Calculated properties

KPr2TaO6 (space group C2/m) was studied in r2SCAN, where its absolute value of the nuclear quadrupole coupling constant of tantalum equals 1727 MHz and its highest pure quadrupole resonance frequency of tantalum equals 370 MHz. Within r2SCAN+rVV10, IrTe2S6 (space group C2/m) is found to have a bandwidth of hyperbolic dispersion of 0.08 eV and an average interband dielectric loss factor ε″ over the 800–2500 nm band of 7.3.